First-principles data

gaseous AlMe2(SH), name: dimethyl(sulfanyl)aluminium
functional: G0W0@ωB97X-D3(BJ)//ωB97X-D3(BJ)
remark: not checked against measurements
negative of the energy of occupied level 2 relative to vacuum, counted from the highest, degenerate levels grouped: 10.4 eV
negative of the energy of occupied level 3 relative to vacuum, counted from the highest, degenerate levels grouped: 10.7 eV
negative of the energy of occupied level 4 relative to vacuum, counted from the highest, degenerate levels grouped: 13.0 eV
negative of the energy of occupied level 5 relative to vacuum, counted from the highest, degenerate levels grouped: 14.0 eV
negative of the energy of occupied level 6 relative to vacuum, counted from the highest, degenerate levels grouped: 14.2 eV
negative of the energy of occupied level 7 relative to vacuum, counted from the highest, degenerate levels grouped: 14.4 eV

Ga vacancy near the Al2O3/As-terminated In0.5Ga0.5As(001) interface, 8.4 Å into the In0.5Ga0.5As from interface 2, the lower As-terminated (001) face of In0.5Ga0.5As against Al2O3, at a site bonded to 4 As, Fermi level at the VBM of In0.5Ga0.5As, against α-Ga
functional: HISS
remark: one site in one model; the defect moves or rebonds away from this site; not converged with the cell's size; a hybrid's energy for a metal is a doubtful reference; not checked against measurements
E^f (q = +1): 2.79 eV

a single Si adatom on Al(110)
functional: r2SCAN+rVV10
remark: this method missed its lab check on barriers
Ed (hopping, easiest direction): 0.814 eV
Ea for hopping along the second-fastest diffusion direction: 1.009 eV
activation energy for adatom exchange with a surface atom: 0.953 eV

aqueous reduction [Cu(H3SiO4)2(H2O)3] + e⁻ → [Cu(H3SiO4)2]⁻ + 3 H2O, ligand, in any protonation state: silicate
functional: r2SCAN-D4/SMD//B3LYP-D4 with 12 explicit outer waters
remark: the method's mean absolute error on like measurements is 0.30 V
E° vs SHE: 0.01 V

a-InZnO (In:Zn = 1:5), Zn atom (bonded to 4 O; 3.70 Å from the defect) (the lower in coupling of 2 such) at an O vacancy with one H 2.3 Å away (charge -1; as H on metal; the missing O was bonded to 1 In and 4 Zn; the metals nearest to the vacant site are Zn at 1.5 Å, Zn at 1.7 Å, Zn at 2.0 Å, Zn at 2.4 Å and In at 2.4 Å)
functional: HSE06 on r2SCAN geometries
remark: such values missed their lab check; a learned potential made the glass; it may ionize in a larger cell; metals trap two of the electrons, and in HSE06 such forms are almost never as stable as charge +1
⁶⁷Zn NQCC (C_Q): -23.5 MHz

argutite (GeO2), Si(Ge)–Va(O) center, charge +1, spin 1/2, about C2v symmetry, nucleus: Ge with 6 O at 1.87 to 1.91 Å, 3.42 Å from the atom with the most spin, mean of 4 alike
functional: PBEsol on HSE06 geometries
remark: this charge is never the stable one
nuclear quadrupole coupling constant CQ of ⁷³Ge: 15.9 MHz
net unpaired spin inside the atomic Voronoi polyhedron: 0.005 electrons

wurtzite AlN with Fe on 8.33% of the cation sites, stress-free, one quasi-random Al44Fe4N48 cell, uniform polarization reversal through the layered hexagonal structure
functional: r2SCAN+rVV10
remark: not checked against measurements; an electronic state is unsure
ferroelectric switching barrier: 215.2 meV per formula unit
reaction energy of polarization switching, E_final − E_initial, without dopant rearrangement: 0.0 meV per formula unit
Ps = ΔP/2 along the c axis: 134.2 μC/cm²

MoO2I adsorbed on the Mo (111) facet
functional: detailed balance with unit sticking on rev-vdW-DF2
remark: this method missed its lab check on binding energies; a pose with a barely broken bond is lower; some starts fell apart, so it may be short-lived
log10(kd/s⁻¹) for desorption at 200 °C: -55.5
log10(kd/s⁻¹) for desorption at 300 °C: -42.5
log10(kd/s⁻¹) for desorption at 400 °C: -33.4

hydrolysis of the Si–N bond in the silicon nitride cluster model SiF3-NHSiH3 by water in aqueous solution, 6 further explicit waters, in pure water, associative path
functional: ωB97M-V/C-PCM//B3LYP-D4
remark: this method missed its lab check; in ωB97M-V/SMD it lies below a neighboring minimum, so is no barrier from that side; the vibrations don't confirm a saddle
relative Gibbs energy of TS1 (Si-O bond forming and H transfer, 25 °C, separated reactants taken as zero): 31.9 kJ mol⁻¹

a-GaZnO (Ga:Zn = 2:1), O atom (bonded to 1 Ga and 3 Zn; 2.87 Å from the defect) at interstitial H (charge -1; as H on metal; nearest metals Ga at 1.6 Å, Zn at 1.8 Å, Ga at 2.9 Å, Ga at 3.2 Å and Zn at 3.2 Å)
functional: r²SCAN
remark: not checked against measurements; a learned potential made the glass; usually not the lowest form at this charge; without the cell's charged background, about 0.2 eV higher per unit of positive charge; with the core hole its sign may differ
initial-state O 1s core-level binding energy shift relative to the O average in the defect-free film: -0.86 eV
initial-state ΔBE(O 1s) vs. the same atom without the defect: -0.18 eV

a-InGaO (In:Ga = 1:5), O atom (neighbours Ga at 1.86 Å (which has 4 O), Ga at 1.91 Å (4 O), Ga at 2.03 Å (4 O); 1.69 Å from the defect) at an O vacancy (charge +2; the missing O was bonded to 3 Ga; nearest metals Ga at 2.2 Å, Ga at 2.3 Å, Ga at 2.3 Å, Ga at 3.4 Å and In at 3.4 Å), 1 eV broadening, energy scale calibrated to ZnO's measured peak
functional: r2SCAN with half a core hole
remark: such values missed their lab check; a learned potential made the glass
oxygen K-edge XAS onset (0.25 Mb cross-section threshold): 532.75 eV
absorption-weighted mean photon energy ⟨E⟩ at the O K edge from 528 to 548 eV: 538.98 eV
energy position of peak 1 of 3 in the O K-edge X-ray absorption near-edge structure: 535.5 eV
energy of the 2nd of 3 maxima in the oxygen K-edge X-ray absorption spectrum: 539.9 eV
O K-edge XANES peak position (peak 3 of 3): 545.1 eV

adsorbed Cu_3 cluster on the clean (001) surface of C54-type TiSi2, lowest form found, including any reaction with the surface
functional: RPBE
remark: the same calculation in r2SCAN+rVV10 missed its lab check; may include a change of the surface itself; it reacts with the surface, and a lower structure may well be missing; the thin slab distorts; the surface is metastable, as it has a lower form
cluster binding energy per atom vs. separated adatoms on the surface (positive = bound): -0.13 eV
energy per atom relative to the bulk metal: -0.36 eV
per-atom atomisation energy of the adsorbed cluster into gas-phase atoms, leaving the clean slab: 3.39 eV

layered hexagonal (held flat) GaN with Gd on 33.3% of the cation sites, clamped to the wurtzite phase's (0001) plane at -3% biaxial strain, one quasi-random Ga32Gd16N48 cell
functional: r2SCAN+rVV10
volume per cation site: 28.24 Å³
ratio of lattice constants c/a: 1.811
mean of the two in-plane normal stresses (positive in tension): -6.9 GPa

a-InZnO (In:Zn = 2:1), Zn atom (bonded to 4 O; 2.93 Å from the defect) at interstitial H (charge -1; as H on metal; nearest metals Zn at 1.6 Å, Zn at 1.8 Å, Zn at 2.9 Å, In at 2.9 Å and In at 3.1 Å)
functional: r²SCAN
remark: not checked against measurements; a learned potential made the glass; usually not the lowest form at this charge; without the cell's charged background, about 0.2 eV higher per unit of positive charge; with the core hole its sign may differ
initial-state Zn 1s core-level binding energy shift relative to the Zn average in the defect-free film: -0.47 eV
initial-state ΔBE(Zn 1s) vs. the same atom without the defect: 0.00 eV

alpha-Al2O3 in R-3c, C on Al's site next to Cl on O's site, charge +1, spin 1/2, about C1 symmetry, nucleus: Al with 6 O at 1.81 to 2.04 Å, 3.03 Å from the atom with the most spin
functional: HSE06
²⁷Al quadrupolar coupling constant: 3.78 MHz
ηQ: 0.25
net unpaired spin inside the atomic Voronoi polyhedron: 0.007 electrons
s-projected spin magnetization within the atom's PAW sphere: 0.002 electrons
atomic p spin population ρp (PAW sphere): 0.003 electrons
integrated d spin density inside the atomic PAW sphere: 0.001 electrons

a single Ag adatom on two layers of pseudomorphic Ag on Ru(0001)
functional: PBEsol
remark: not checked against measurements; the adatom is metastable, as it's lower once it enters or rearranges the surface; it may sink or react before it hops; the added element's arrangement is assumed
Ed (hopping, easiest direction): 0.010 eV